{"formula": "α-quartz SiO2(0001) with 9.7 F per nm² and adsorbed HfCl4", "case": "undissociated, 0.70 molecules/nm²", "xc": "r2SCAN+rVV10", "length of the shortest adsorbate-to-surface Hf-F bond [Å]": 2.49, "largest change in d(Hf–Cl) from the free to the adsorbed molecule [Å]": 0.028}
{"formula": "the 180° domain wall on (10-10) in wurtzite AlN", "case": "the zigzag inversion boundary IDB*, at -4% biaxial strain across the polar axis", "xc": "LDA on r2SCAN+rVV10 geometries", "remark": "not checked against measurements", "DW energy [mJ/m²]": 317.4, "domain-wall motion barrier per unit wall area [mJ/m²]": 811.6}
{"formula": "wurtzite GaN", "case": "Ti_Ga defect, total magnetic moment 0 μB for q = +1 and 1 μB for q = 0", "xc": "r2SCAN", "remark": "one charge would lose its carrier to a band", "configuration coordinate displacement ΔQ for the +1/0 transition [amu^½ Å]": 1.10, "maximum ionic displacement between the +1 and 0 charge states [Å]": 0.10}
{"formula": "aqueous cleavage of the Si-Ge bond of Si(OSiH3)3-GeH3 (a cluster model of SiGe under its native oxide) by HF", "case": "1 M etchant, 3 more waters treated explicitly, associative channel", "xc": "r2SCAN-D4/SMD//B3LYP-D4", "remark": "this method missed its lab check", "Gibbs free energy of the reactant complex relative to the separated reactants at 25 °C [kJ/mol]": 34.6, "G(TS1) − G(separated reactants) for Si–F bond formation with H transfer at 25 °C [kJ/mol]": 54.9, "free energy of intermediate 1 (adduct) at 25 °C with respect to the separated reactants [kJ/mol]": 45.9, "ΔG(isolated reactants → transition state 2) for cleavage of the Si–Ge bond at 25 °C [kJ/mol]": 73.1, "Gibbs energy ΔG of the post-reactive complex relative to the reactants at infinite separation (25 °C) [kJ/mol]": -73.0}
{"formula": "hexagonal LaCuPb", "sg": "P63/mmc", "case": "relaxed using the r2SCAN functional", "xc": "HSE06 + Boltzmann transport with a constant relaxation time", "remark": "the same calculation in r2SCAN missed its lab check on Hall coefficients for a constant mean free path; the mean Hall coefficient's sign depends on the scattering that is assumed; so anisotropic that a polycrystal's value can lie far from the mean", "ordinary R_H at 295 K (H ∥ a, low-field limit, negative if electron-like) [×10⁻¹⁰ m³/C]": 20.0, "ordinary weak-field Hall coefficient at 295 K with the field along the c axis (negative for electron-like carriers) [×10⁻¹⁰ m³/C]": 25.8, "ordinary R_H at 295 K (low-field limit, directional average, negative if electron-like) [×10⁻¹⁰ m³/C]": 21.9}
{"formula": "[Al(C4H2O4)(H2O)4]⁺ dissolved in water", "case": "octahedral, singlet, ligand bound by 2 carboxyl O; ligand, in any protonation state: maleate", "xc": "ωB97M-V/SMD//B3LYP-D4 with 12 explicit outer waters", "net intrinsic atomic orbital charge of the outer-sphere water molecules [e]": 0.52}
{"formula": "reaction Rh(EtCp)(chd)* + O* → Rh(EtCp)* + cyclo[CH(O)CH2CH2CHCHCH]* on Rh(111)", "case": "chd: 1,3-cyclohexadiene", "xc": "harmonic transition-state theory on optB88-vdW//rev-vdW-DF2", "remark": "the same calculation in rev-vdW-DF2 missed its lab check on barriers; the path may rise further; only an estimate, as no saddle converged", "log10 of the forward rate constant in site⁻¹ s⁻¹ at 200 °C and unit coverages": 5.2, "log10 of the forward rate constant in site⁻¹ s⁻¹ at 300 °C and unit coverages": 6.5, "log10 of the forward rate constant in site⁻¹ s⁻¹ at 400 °C and unit coverages": 7.4, "log10(k_rev/s⁻¹) at 300 °C, per site at unit coverages": -7.1}
{"formula": "amorphous Al2O3 with 7.2 OH per nm²", "case": "Br atom (bonded to Hf; one of 3 alike) of intact adsorbed HfBr4, coverage 0.90 per nm²", "xc": "r2SCAN ΔSCF on r2SCAN+rVV10 geometries", "remark": "not checked against measurements; one small patch, and a learned potential made the glass; the surface is metastable, as it has a lower form; a bond of the surface opens", "Br 3d5/2 core-electron binding energy shift (ΔCEBE) relative to Br bound to Hf in an isolated HfBr4 molecule [eV]": -3.02, "initial-state term of ΔE_B(Br 3d5/2) relative to Br attached to Hf in HfBr4 gas [eV]": -2.18, "final-state contribution to the Br 3d5/2 core-level shift relative to Br bonded to Hf in gas-phase HfBr4 [eV]": -0.84}
{"formula": "bare (100) face of Si with tilted dimers in p(2×2) periodicity", "case": "one impact of a neutral 50 eV Ar atom, incident along the normal, on a line that passes 1.79 Å from Si at the top and 0.84 Å from Si 1.4 Å below the top, slab at 0 K", "xc": "RPBE on r2SCAN geometries", "remark": "not checked against measurements; one trajectory, not a mean", "net impact-induced energy change after slab relaxation, counting departed species at rest and taking the unimpacted slab plus free projectile as zero [eV]": 8.88}
{"formula": "single Ru adatom on Ir(111) covered by one pseudomorphic Rh layer", "xc": "PBEsol", "remark": "the same calculation in r2SCAN+rVV10 missed its lab check on metal adatoms; the added element's arrangement is assumed", "adatom adsorption energy, E_ads = E(slab+atom) − E(slab) − E(atom) [eV]": -5.253}
{"formula": "CH3C(CH2)NCCH2/NiSi2(111) (Si-terminated)", "xc": "detailed balance with unit sticking on optB88-vdW//rev-vdW-DF2", "remark": "the same calculation in rev-vdW-DF2 missed its lab check on binding energies", "log10 of the desorption rate constant in s⁻¹ at 200 °C": -5.3, "log10 of the desorption rate constant in s⁻¹ at 300 °C": -0.9, "log10 of the desorption rate constant in s⁻¹ at 400 °C": 2.1}
{"formula": "gas-phase dissociative electron attachment e⁻ + BCl3(NHMe2) → BCl2(NHMe2) + Cl⁻", "xc": "CCSD(T)//ωB97X-D3(BJ)", "remark": "not checked against measurements", "thermochemical threshold E_th(0 K) [eV]": 1.44}
{"formula": "[Cu(C2H4N4)(H2O)2]⁺ dissolved in water", "case": "T-shaped, singlet, ligand bound by 1 ring N, protonated at ring N; ligand, in any protonation state: 3-amino-1,2,4-triazole", "xc": "B3LYP-D4/C-PCM with no outer waters", "Cu–N(ring) bond length [Å]": 1.906, "minimum Cu–O(H2O) bond distance [Å]": 1.966, "d_max(Cu–OH2) [Å]": 2.388}
{"formula": "non-crystalline In-Ga oxide of metal composition In:Ga = 2:1", "case": "O atom (bonded to 2 In and 1 Ga; 3.61 Å from the defect) at an O vacancy holding one H (charge +1; as H on metal; the missing O was bonded to 1 In and 2 Ga; nearest metals Ga at 2.1 Å, Ga at 2.5 Å, In at 3.1 Å, Ga at 3.2 Å and Ga at 3.6 Å)", "xc": "r2SCAN", "remark": "such values missed their lab check; a learned potential made the glass", "¹⁷O quadrupolar coupling constant C_Q [MHz]": 5.93, "asymmetry parameter η of the electric field gradient tensor": 0.19}
{"formula": "GaEt3 adsorbed on bare W(110)", "case": "coverage 0.88 per nm², reacted: split into GaC4H10 (on W) and C2H5 (on W), 1 Ga-C bond opened", "xc": "rev-vdW-DF2", "remark": "the same calculation in r2SCAN+rVV10 missed its lab check; other products may be lower", "reactive adsorption energy from the gas (negative if exothermic) [eV]": -2.97}
{"formula": "the reaction Mo((CH3)3CN)2(N(CH3)2)2* → Mo((CH3)3CN)2(N(CH3)2)* + N(CH3)2* on Mo/N-terminated β-Mo2N(001)", "xc": "r2SCAN+rVV10//rev-vdW-DF2", "remark": "this method puts whole depositions too far uphill; the program warned about an electronic state", "reaction energy at infinite separation of the adsorbed species [eV]": -0.08}
{"formula": "tetragonal BaTiO3(001) film (space group P4mm) between two short-circuited RuO2-terminated SrRuO3(001) electrodes", "case": "17 cation planes thick, ending in BaO, cubic perovskite SrRuO3 strained to fit the film, abrupt single-domain model, with Ca in place of all the outermost cations at its top interface, polarized away from the top interface", "xc": "PBEsol with a finer k-mesh on r2SCAN+rVV10 geometries", "remark": "the same calculation in HSE06 missed its lab check; sensitive to spin; a band edge is near the Fermi level in r2SCAN+rVV10, so carriers may spill into the film", "Schottky barrier for electrons Φ_Bn (P away from the contact) [eV]": 0.79, "φ_Bn at the interface where P points from the film into the electrode [eV]": 0.08, "p-type Schottky barrier with polarisation pointing away from the interface [eV]": 1.01, "Schottky barrier for holes Φ_Bp (P toward the contact) [eV]": 1.72}
{"formula": "gaseous InBr3(OMe2)", "case": "name: tribromo(dimethyl ether)indium", "xc": "B2GP-PLYP-D3(BJ)//ωB97X-D3(BJ)", "remark": "not checked against measurements", "vertical ionization energy [eV]": 10.21, "AIE [eV]": 9.37, "electron affinity at the fixed neutral geometry [eV]": 0.44, "adiabatic EA (anion relaxes to weakly associated fragments) [eV]": 1.61, "VDE of the anionic complex of weakly interacting fragments [eV]": 3.46}
{"formula": "amorphous Al2O3 film on amorphous InGaZn4O7", "case": "O atom (bonded to 3 Al at 1.73 to 2.01 Å; 1.4 Å from the defect's centre; 2.3 Å into the amorphous Al2O3 from the interface) at an O vacancy with added 2 H (charge +2; 1.4 Å into the amorphous Al2O3 from the interface) in a stack", "xc": "HSE06 ΔSCF", "remark": "atoms' shifts narrowly missed their lab check; one small model of the interface; includes a wider rearrangement of the stack; includes this model's interface dipole", "O 1s BE shift (reference: mean peak position inside the amorphous InGaZn4O7, defect absent) [eV]": 1.10}
{"formula": "cyclo[CH2CH2CH2CH2CH2] adsorbed on Si-terminated ZrSi2(021) (axes c < a < b)", "xc": "detailed balance with unit sticking on optB88-vdW//rev-vdW-DF2", "remark": "the same calculation in rev-vdW-DF2 missed its lab check on binding energies", "log10 of the desorption rate constant in s⁻¹ at 200 °C": 11.0, "log10 of the desorption rate constant in s⁻¹ at 300 °C": 11.8, "log10 of the desorption rate constant in s⁻¹ at 400 °C": 12.3}
{"formula": "orthorhombic Ca2Rh5B4", "sg": "Fmmm", "case": "relaxed using the r2SCAN functional, a the shortest axis and c the longest", "xc": "r2SCAN", "⟨v_F⟩ [×10⁵ m/s]": 4.53}
{"formula": "*CH2CH → *CH2 + *CH on the Si-terminated (110) facet of Mo5Si3", "xc": "harmonic transition-state theory on r2SCAN+rVV10//rev-vdW-DF2", "remark": "the same calculation in rev-vdW-DF2 missed its lab check on barriers", "log₁₀ of the forward rate constant k_f (s⁻¹) at 200 °C": 3.4, "log₁₀ of the forward rate constant k_f (s⁻¹) at 300 °C": 5.1, "log₁₀ of the forward rate constant k_f (s⁻¹) at 400 °C": 6.3, "log10(k_rev/s⁻¹) at 300 °C, per site at unit coverages": 2.7}
{"formula": "cubic rocksalt (B1) AlN with magnesium and tantalum substituting 33.3% and 16.7% of the cations, respectively", "case": "unstressed, disorder represented by a single Al24Mg16Ta8N48 quasirandom cell", "xc": "r2SCAN+rVV10", "remark": "this method missed its lab check", "energy relative to the wurtzite phase [meV per formula unit]": 2.7}
{"formula": "gas-phase reaction B(iBu)3 → B(iBu)2 + iBu", "xc": "a collision-limit estimate on ωB97M-V//PBE0-D3(BJ)", "remark": "not checked against measurements", "upper-bound log10 k(p→∞) at 200 °C, with k in s⁻¹": -25.4, "upper-bound log10 k(p→∞) at 300 °C, with k in s⁻¹": -17.1, "upper-bound log10 k(p→∞) at 400 °C, with k in s⁻¹": -11.3}